Calculated properties

Compound & Symmetry & System & Method & Remark & Result \\
\hline
gaseous Sb(NH2)2⁻ & - & singlet, anion of: diamidoantimony & ωB97X-D3(BJ) & - & Sb partial atomic charge (Hirshfeld) -0.37 e; partial charge carried by each NH₂ moiety in the Hirshfeld scheme -0.32 e \\
pristine NiAl (110) facet & - & N atom (bonded to 2 H and C, and to Al of the surface) of intact adsorbed MeNH2, adsorbed at a surface density of 1.08 × 10¹⁴ per cm² & r2SCAN on r2SCAN+rVV10 geometries & - & ground-state QTAIM charge of N -1.36 e; net Bader charge of the core-ionized nitrogen atom, core-hole charge included -1.39 e; increase in the adsorbate's Bader electron population with the core hole (an overestimate of the charge transfer) 0.38 \\
pristine p(2×2)-reconstructed Ge(100) with buckled dimers & - & Xe atom (no bond to the surface) of reacted XeF2 (split into Xe (with no bond to the surface) and 2 × F (on Ge)), adsorbed at a surface density of 0.78 × 10¹⁴ per cm² & r2SCAN on r2SCAN+rVV10 geometries & other products may be lower & ground-state QTAIM charge of Xe 0.06 e; net Bader charge of the core-ionized xenon atom, core-hole charge included 0.92 e; increase in the adsorbate's Bader electron population with the core hole (an overestimate of the charge transfer) 0.15 \\
Cl on Se's site in free-standing monolayer 1T-PtSe2 & - & - & HSE06 & a hybrid suits the metal reservoir poorly; not checked against measurements & E$_f$(q = 0), Cl$_2$ gas and solid Se references 0.60 eV \\
tantalum nitride & P-6m2 & nickel substitutional on nitrogen, Δμ$_i$ ≤ 0 and vacancy E$_f$ ≥ 0 as the only bounds on the rich limits, no limits from other compounds & RPBE on r2SCAN geometries & not checked against measurements; may not be converged with the cell's size & defect formation energy of dissolved Ni, Ta-rich chemical potentials, bulk Ni reference 5.10 eV; defect formation energy of dissolved Ni, N-rich chemical potentials, bulk Ni reference 6.99 eV \\
fcc Ir(111)/TaN(111)/fcc Ir(111) junction with 3 atomic layers of Ta-terminated rock-salt TaN & - & bottom/middle/top, surface cell ratio 4:3:4, ε$_{max}$ = 0.7%, in-plane rotation of close-packed rows between adjacent crystals 30° (lower interface), 30° (upper interface), leads co-oriented & PBEsol + SOC + Landauer transport & the same calculation in r2SCAN missed its lab check on sharp joins of pure metals; an idealized interface & specific resistance (resistance × area) 0.949 fΩ m²; ⟨R⟩, average electron reflection probability 63.4 %; area-normalised Landauer conductance, G/A 0.6687 ×10¹⁵ S/m² \\
gaseous ScCp2(NiPr2) & - & - & PBE0-D3(BJ) & - & d$_{min}$(Sc-C), central atom to ligand 2.489 Å; longest Sc–C coordination distance at the Sc center 2.528 Å; central-atom-to-ligand Sc-N distance 2.035 Å; IAO net atomic charge on the central scandium atom 1.32 e; q(Sc) of the central atom from Bader analysis 1.89 e \\
α-quartz SiO2 & P3221 & interstitial H next to interstitial H, charge -1, spin 1/2, about C2 symmetry, nucleus: Si with 4 O at 1.58 to 1.63 Å, 2.71 Å from the atom with the most spin, mean of 2 alike & DD-PBE0 on HSE06 geometries & this charge is never the stable one; the isotropic part lacks core polarization & isotropic ²⁹Si hyperfine parameter A$_{iso}$ -1.61 MHz; ²⁹Si anisotropic HFCC A$_{aniso}$ (A∥ = A$_{iso}$ + 2A_aniso) -0.38 MHz \\
hydrogenated amorphous silicon, with 10% H (modelled as H12Si108) & - & reaction Si-Si + HF → Si-F + H-Si of one molecule with one Si-Si bond, at one 2.49 Å bond picked for a low transition state, with the attacked Si bonded to 4 Si, and the leaving Si to 4 Si at angles of 82°, 111° and 132° to the bond, in the product & r2SCAN+rVV10 & a learned potential made the glass & Bader charge on Si at the site of attack 0.69 e; Bader effective charge of the departing Si atom 0.59 e; Bader charge of the molecule-derived F -0.90 e; Bader effective charge of the H atom that undergoes transfer -0.64 e \\
clean Si(001) 2×1 & - & reaction Si2H6(g) → Si2H5* + H* (dissociative adsorption) at the two atoms of one dimer (bare Ge and bare Ge), 2.36 nm² slab cell & transition-state theory on rev-vdW-DF2//r2SCAN+rVV10 & r2SCAN+rVV10 missed its lab check on barriers & lg(r/s⁻¹) per free surface site, gas → TS, 1 Torr, 400 °C 0.9; lg(r/s⁻¹) per free surface site, gas → TS, 1 Torr, 600 °C 1.1; lg(r/s⁻¹) per free surface site, gas → TS, 1 Torr, 800 °C 1.3; lg(r/s⁻¹) per free surface site, gas → TS, 1 Torr, 1000 °C 1.5; log10 of the rate constant in s⁻¹ from the adsorbed state at 400 °C 7.6; log10 of the rate constant in s⁻¹ from the adsorbed state at 600 °C 8.6 \\
B-tantalum pentoxide & - & manganese substitutional on tantalum & r2SCAN & - & on-site magnetic moment of Mn in the +1 charge state, integrated over the PAW sphere 2.51 μ_B; on-site magnetic moment of Mn in the 0 charge state, integrated over the PAW sphere 2.63 μ_B; on-site magnetic moment of Mn in the -1 charge state, integrated over the PAW sphere 2.72 μ_B; on-site magnetic moment of Mn in the -2 charge state, integrated over the PAW sphere 3.63 μ_B; on-site magnetic moment of Mn in the -3 charge state, integrated over the PAW sphere 4.41 μ_B \\
4H-silicon carbide & P6$_3$mc & iron at an interstitial site, 4H polytype, charge +1, spin 3/2, about C3v symmetry, nucleus: C with 4 Si at 1.89 to 1.94 Å and 1 Fe at 2.36 Å, 2.36 Å from the atom with the most spin, mean of 3 alike & PBEsol on HSE06 geometries & - & A$_{iso}$(¹³C) 12.4 MHz; axial component b of the carbon-13 hyperfine tensor (A∥ = a + 2b) 2.52 MHz; Voronoi atomic spin population ρ 0.051 electrons \\
one fluorine atom introduced into the amorphous Ta$_4$N$_5$ structure & - & in one cell, at the most stable site, with nearby atoms Ta 2.23, Ta 2.26, N 2.44, Ta 2.65, Ta 2.73 Å away, without zero-point energy & PBEsol on rescaled r2SCAN geometries & not checked against measurements; a learned potential made the glass & energy of solution per solute atom at the most favorable site with respect to gas-phase F$_2$ -3.98 eV \\
amorphous In-Ga-Zn-O (In:Ga:Zn = 1:1:2) & - & O atom (bonded to 2 In, 1 Ga and 1 Zn; 3.94 Å from the defect) at an O vacancy (charge 0; the missing O was bonded to 1 In, 1 Ga and 2 Zn; nearest metals Zn at 1.6 Å, Zn at 1.7 Å, In at 2.1 Å, Ga at 2.9 Å and Ga at 3.7 Å) & r2SCAN & such values missed their lab check; a learned potential made the glass; includes a lasting rearrangement of the glass & ¹⁷O quadrupole coupling constant (C_Q) 2.21 MHz; asymmetry parameter η of the electric field gradient tensor 0.80 \\
Co/CoSi$_2$(111) adlayer system with atomic Co on the Si termination & - & simulation cell of 1.12 nm² in the surface plane & optB88-vdW//rev-vdW-DF2 & not checked against measurements; the surface itself rearranges & average formation energy per adsorbate with respect to solid Co, 23.3 adsorbates/nm² 0.28 eV \\
vacuum-separated ZrO$_2$ (010) slab containing 6 cation planes and constructed from the non-centrosymmetric orthorhombic structure (space group Pca2_1) & - & bare slab, in-plane cell relaxed, areas taken before relaxation, polar axis [001] & HSE06 on r2SCAN+rVV10 geometries & not checked against measurements; the k-mesh can miss a band edge & IP (average of both sides) 8.16 eV; electron affinity averaged over both surfaces 3.04 eV; calculated band gap (counting any surface states) 5.1 eV \\